Calculated properties

When reacted AlEt3 (split into C2H5Al (on Co and Si) and 2 × C2H5 (on Si)) on bare CoSi2(111), ending in a Si-Co-Si trilayer (coverage 0.91 per nm²) is calculated with r²SCAN on r²SCAN+rVV10 geometries (remark: other products may be lower), the work function Φ of the adsorbate/substrate system is 4.59 eV.
When Fe on Zn's site in wurtzite ZnO (P63mc) (in its lowest form at each charge) is calculated with DD-r²SCAN (remark: not checked against measurements), the lowest principal value of the defect elastic dipole, q = +1, Fermi energy at the valence-band maximum (expansion positive) is 1.3 eV, the P_2 (principal elastic dipole components ordered P_1 ≤ P_2 ≤ P_3, positive = expansive), q = +1, E_F = E_VBM is 2.6 eV and the largest eigenvalue of the defect force-dipole tensor at charge +1, with the Fermi level at the valence band edge (positive when the defect expands the lattice) is 2.6 eV.
We ran LAK on r²SCAN geometries on an In atom (bonded to 5 O and 1 H; to 6 O without the defect; 1.95 Å from the defect) at interstitial H (charge -1; as H on metal; nearest metals Zn at 1.9 Å, In at 1.9 Å, Ga at 2.6 Å, In at 2.8 Å and Zn at 2.8 Å) in amorphous In-Ga-Zn-O (In:Ga:Zn = 1:3:2) (remark: such values missed their lab check, which had only other elements; a learned potential made the glass; usually not the lowest form at this charge; includes a lasting rearrangement of the glass) and found that its ¹¹⁵In nuclear quadrupole coupling constant (C_Q) is 160 MHz.
When aqueous-phase C2H5NO2 (singlet, protonated at amine N; ligand, in any protonation state: glycinate) is calculated with ωB97M-V/SMD//B3LYP-D4 with no outer waters, the IAO charge on the most negative donor atom is -0.76 e and the most positive H atomic charge (IAO) is 0.390 e.
When an O atom (bonded to 2 In and 2 Zn; 3.91 Å from the defect) at an O vacancy holding two H (charge 0; as two H on metals; the missing O was bonded to 1 In, 1 Ga and 2 Zn; nearest metals In at 1.9 Å, Zn at 2.4 Å, Zn at 2.4 Å, Ga at 2.7 Å and Zn at 3.4 Å) in amorphous In-Ga-Zn-O (In:Ga:Zn = 1:1:2) is calculated with r2SCAN (remark: not checked against measurements; a learned potential made the glass; includes a lasting rearrangement of the glass; with the core hole its sign may differ), the initial-state O 1s core-level binding energy shift relative to the O average in the defect-free film is 0.10 eV and the initial-state O 1s core-level binding energy shift relative to the same atom in the defect-free structure is 0.06 eV.
When HfO2 (polar orthorhombic Pca2₁) doped with Pb on 6.25% of the cation sublattice and charge-balanced by vacancies on 3.12% of O sites (zero pressure, one Hf30Pb2O62 SQS) is calculated with r²SCAN+rVV10 (remark: not checked against measurements), the average high-frequency dielectric constant ε_∞ is 4.87.
When an O atom (bonded to 3 In and 1 Zn; 3.41 Å from the defect) at interstitial H (charge +1; as a hydroxyl; nearest metals Zn at 2.4 Å, In at 2.5 Å, Ga at 2.6 Å, Ga at 2.9 Å and In at 2.9 Å) in amorphous In-Ga-Zn-O (In:Ga:Zn = 3:1:2) is calculated with r2SCAN (remark: such values missed their lab check; a learned potential made the glass; includes a lasting rearrangement of the glass), the NQCC C_Q for ¹⁷O is -3.02 MHz and the electric field gradient asymmetry parameter is 0.70.
When Ge on Si's site in β-Si3N4 (P63/m) (with the pure elements as reservoirs) is calculated with rev-vdW-DF2 with HSE06 band edges (remark: not checked against measurements), the midgap formation energy is 2.78 eV and the equilibrium charge state for a mid-gap Fermi level is 0.00 e.
We ran B3LYP-D4/C-PCM on the intermediate in the aqueous cleavage of the Ge-F bond of [GeF4-F]⁻ by water (helped by HF) (3 further explicit waters, etchant at 1 mol/L, associative path; at this point: adduct) and found that its length of the Ge–F bond to the leaving group is 1.850 Å, its new-bond length d(Ge–O) is 1.970 Å and its angle between the newly formed bond and the leaving-group bond is 89 degrees.
When layer-ordered wurtzite GaN with Sc on 41.7% of cation sites, all in every second (0001) cation layer (no external stress, supercell composition Ga28Sc20N48) is calculated with PBEsol (remark: not checked against measurements), the piezoelectrically stiffened longitudinal sound velocity along the c axis is 6.99 km/s.
When the gas-phase abstraction reaction of SiH2Cl2 with SiCl3 to give SiH2Cl and SiCl4 is calculated with PW6B95-D3(BJ)//ωB97X-D3(BJ) (remark: the same calculation in ωB97M-V missed its lab check on activation energies), the 298 K activation enthalpy for the doublet channel measured from the separated-reactant asymptote is 65.0 kJ/mol.
We ran r²SCAN+rVV10 on a free-standing (011) film of 8 cation layers cut from monoclinic (P21/c) Hf0.5Zr0.5O2 (Hf and Zr in alternate planes, with 2 H2O taken up on each face per 38 Å² cell) (remark: not checked against measurements; sensitive to the arrangement of H) and found that its layer-averaged cation Bader charge (cation layer 7, numbered from the side with the higher vacuum level) is 2.67 e and its layer-averaged cation Bader charge (cation layer 8, numbered from the side with the higher vacuum level) is 2.67 e.
When the reaction Cl* + H* → HCl(g) (recombinative desorption) at the two atoms of one dimer (Si-Cl and Si-H) on otherwise clean 2×1-reconstructed Si(001) with one Ge atom at the closest like top site that shares no bond with the site (cell cross-section 2.36 nm² parallel to the surface) is calculated with RPBE//r²SCAN+rVV10 (remark: r2SCAN+rVV10 missed its lab check on barriers; a lower path may exist; no saddle was found), the ΔE‡ is 2.29 eV.
When the aqueous cleavage of the Ge-H bond of GeH(GeH3)2-H (a cluster model of germanium) by OH⁻ with N(CH3)4⁺ (3 further explicit waters, etchant at 1 mol/L, its parts already together, an alternative to the lowest path found, direct path with no adduct) is calculated with ωB97M-V/SMD//B3LYP-D4 (remark: this method missed its lab check; ωB97M-V's barriers for Ge and SiGe are far above those from measured etch rates), the overall free-energy barrier ΔG‡ (25 °C, largest climb from the reactants or any earlier minimum) is 123.9 kJ/mol.
When the aqueous cleavage of the Si-Si bond of SiH3-SiH3 (a cluster model of silicon) by water (helped by NH3) (associative pathway, 3 additional explicit waters, etchant concentration 1 mol/L) is calculated with ωB97M-V/SMD//B3LYP-D4 (remark: this method missed its lab check), the Gibbs energy change ΔG for forming the prereaction complex from the separated reactants at 25 °C is 29.2 kJ/mol, the ΔG_TS1 referenced to the separate reactants (Si–O bond making and H transfer, T = 25 °C) is 77.7 kJ/mol, the free energy of intermediate 1 (adduct) at 25 °C with respect to the separated reactants is 71.7 kJ/mol, the Gibbs energy change from the separated reactants to transition state 2 (Si–Si bond scission) at 25 °C is 80.1 kJ/mol, the ΔG(IM2) relative to isolated reactants (bond cleaved, new group on central atom, T = 25 °C) is 63.0 kJ/mol and the Gibbs free energy of TS3 (H transfer) relative to the separated reactants at 25 °C is 63.0 kJ/mol.
When Mo in an interstitial position in wurtzite GaN (P63mc, No. 186) (N↑ − N↓ equivalent to 0 μB at q = +4 and 1 μB at q = +3, higher-lying local minimum at q = +3) is calculated with HSE06 + one-dimensional multiphonon theory (remark: from an extrapolated curve; other routes probably dominate; such values missed their lab check badly, and real capture can be far faster), the electron capture cross-section σ_n at room temperature via direct multiphonon emission, defect charge q = +4 before capture is 1.5e-18 cm², the electron capture cross-section σ_n at 150 K via direct multiphonon emission, defect charge q = +4 before capture is 2.7e-19 cm², the electron capture cross-section σ_n at 450 K via direct multiphonon emission, defect charge q = +4 before capture is 7.3e-18 cm², the direct multiphonon rate coefficient for electron capture at room temperature into the defect with initial charge q = +4 is 4e-11 cm³/s and the E_a of the electron capture cross section around 300 K, defect initially in charge state +4 is 0.09 eV.